Simulation summary

When the complex formed by Ca on the Hf site and F on the O site in monoclinic hafnium dioxide [P2$_1$/c, No. 14] (charge 0, spin 1/2, on the O site with 3 Hf at a mean 2.08 Å, about C1 symmetry, nucleus: Hf with 7 O at 2.04 to 2.26 Å, 4.01 Å from the atom with the most spin) is calculated with HSE06 hybrid DFT (remark: this charge is never the stable one), the integrated spin magnetization in the atom's Voronoi volume is 0.006 electrons, the p-projected spin magnetization within the atom's PAW sphere is 0.002 electrons and the d-projected spin magnetization within the atom's PAW sphere is 0.003 electrons.

We ran r2SCAN on HSE06 geometries on Cl on C's site next to Ga on Si's site in 4H-SiC [P63mc] (4H polytype, charge -1, spin 1/2, on the hexagonal site of C and the hexagonal site of Si, about C1 symmetry, nucleus: C with 4 Si at 1.83 to 1.89 Å, 1.83 Å from the atom with the most spin) and found that its integrated spin magnetization in the atom's Voronoi volume is 0.033 electrons.

When the complex formed by a substitutional Pt impurity and a substitutional S impurity in elemental silicon (charge +1, spin 1/2, about C1 symmetry, nucleus: Si with 3 Si at 2.34 to 2.37 Å and 1 Pt at 2.35 Å, 2.35 Å from the atom with the most spin) is calculated with r2SCAN on HSE06 geometries, the integrated spin magnetization in the atom's Voronoi volume is 0.188 electrons.